Simulation summary

| Crystal | Space group | System | Functional | Remark | Result |
|---|---|---|---|---|---|
| antipolar Pbca HfO2 (100) slab in vacuum (6 cation layers) | - | hkl in the 10.0 × 5.2 × 5.0 Å cell setting, 3 H2O/26 Å² adsorbed on each face | HSE06 on r2SCAN+rVV10 geometries | the same calculation in r2SCAN+rVV10 missed its lab check | surface energy γ (mean of both faces, relative to the crystal and free H2O at 0 K) -0.29 J/m2; reaction energy per H2O taken up by the bare film (negative if exothermic) -1.227 eV |
| amorphous In-Ga-Zn oxide (In:Ga:Zn = 1:3:6) | - | O atom (neighbours Zn at 1.89 Å (which has 4 O), In at 2.03 Å (4 O), In at 2.06 Å (6 O); 3.86 Å from the defect) at an O vacancy (charge +1; the missing O was bonded to 1 In, 1 Ga and 1 Zn; nearest metals In at 2.1 Å, Ga at 2.2 Å, Zn at 2.4 Å, Zn at 3.2 Å and Ga at 3.2 Å) | LAK on r2SCAN geometries | a learned potential made the glass; it may ionize in a larger cell; this form is never the stable one in HSE06 | s-channel spin population in the atom's projector augmented-wave sphere 0.004 electrons; p-orbital spin population in the atom's PAW sphere 0.038 electrons |
| bare TiN(100) | - | reaction [CH3O]* + Mo(NtBu)2(NMe2)2 → NMe2* + [CH3O]Mo(NtBu)2(NMe2) (Mo(NtBu)2(NMe2)2 = bis(tert-butylimido)bis(dimethylamido)molybdenum) at a full inhibitor layer of trimethoxy(propyl)silane (bound by Si(nPr)(OMe)3 → SiC5H13O2* + CH3O*; 1.7 per nm²), 1.78 nm² cell | rev-vdW-DF2//r2SCAN+rVV10 | not checked against measurements; a higher saddle may lie on the way; an unconfirmed saddle | apparent activation energy relative to the separated reactants 1.41 eV |
| an isolated pair of neutral Ar and Hf atoms | - | lowest electronic state found, the interaction energy over the bare nuclei's repulsion | scalar-relativistic r2SCAN | not checked against measurements; lacks spin-orbit coupling, which matters here | Coulomb screening factor for atoms 1 Å apart 0.00753; Coulomb screening factor for atoms 1.1 Å apart 0.00550; Coulomb screening factor for atoms 1.2 Å apart 0.00401; Coulomb screening factor for atoms 1.3 Å apart 0.00295; Coulomb screening factor for atoms 1.4 Å apart 0.00219; Coulomb screening factor for atoms 1.5 Å apart 0.00162 |
| gas-phase reaction InMe2(hmds) → InMe2 + hmds | - | hmds: bis(trimethylsilyl)amido | a collision-limit estimate on ωB97M(2)//PBE0-D3(BJ) | not checked against measurements | upper limit of log10 k∞ (k∞ in s⁻¹) at 200 °C -18.7; upper limit of log10 k∞ (k∞ in s⁻¹) at 300 °C -11.8; upper limit of log10 k∞ (k∞ in s⁻¹) at 400 °C -6.9 |
| the gas-phase dissociative electron attachment e⁻ + Ga(SiH3)3 → Ga(SiH3)2 + SiH3⁻ | - | - | PBE0-D3(BJ)//ωB97X-D3(BJ) | not checked against measurements | minimum energy thermochemically required for the reaction at 0 K 1.44 eV |
| a-InGaZnO4 (cooling rate 3 K/ps) | - | O atom (bonded to 1 In and 3 Ga; 3.02 Å from the defect) at an O vacancy (charge +2; the missing O was bonded to 3 In and 1 Zn; nearest metals In at 2.2 Å, In at 2.3 Å, In at 2.6 Å, Zn at 2.7 Å and Ga at 3.1 Å) | r2SCAN | not checked against measurements; a learned potential made the glass; without the cell's charged background, about 0.2 eV higher per unit of positive charge; with the core hole its sign may differ | initial-state O 1s core-level binding energy shift relative to the O average in the defect-free film 0.73 eV; initial-state ΔBE(O 1s) vs. the same atom without the defect 0.44 eV |
| Si2N2O | Cmc21 | Zn_Si defect, net magnetization 3 μB (q = +1), 2 μB (q = 0), metastable geometry for q = 0 | DD-r2SCAN | the spin is unsure; such barriers missed their lab check, and real ones can be far lower | Marcus barrier for valence-band hole capture by the 0 charge state 0.04 eV |
| diamond cubic Si | Fd-3m | interstitial As, charge +1 | HSE06 | from a small supercell, whose images affect the defect strongly | As self-force constant along the softest principal axis 5.0 eV/Å²; on-site force constant of As along the intermediate principal axis 9.9 eV/Å²; maximum principal value of the onsite force-constant tensor Φii of the arsenic atom 15.9 eV/Å² |
| CH3CH2CH2CH2 adsorbed on Ru(0001) | - | - | RPBE//rev-vdW-DF2 | the same calculation in rev-vdW-DF2 missed its lab check | reaction energy of formation from gaseous CH4 and gaseous H2 3.42 eV |
| bare Mo(110) surface | - | reaction MoO2Cl2 → MoO2Cl* + Cl* at a full inhibitor layer of hexamethyldisilazane (bound by SiMe3(NHSiMe3) → SiC3H10N* + SiC3H9*; 1.3 per nm²), surface cell area 1.54 nm² | r2SCAN+rVV10 | an unconfirmed saddle; the inhibitors move aside, over an unknown barrier | qB(reacting Cl, TS) from Bader charge analysis -0.62 e |
| zinc blende AlAs | F-43m | La_Al defect, Δμi = 0 for all elements, relative to the elemental phases | r2SCAN with HSE06 band edges | not converged with the cell's size; not checked against measurements | defect formation energy E^f for a mid-gap Fermi level 0.27 eV; most stable charge state with the Fermi level at midgap 0.00 e |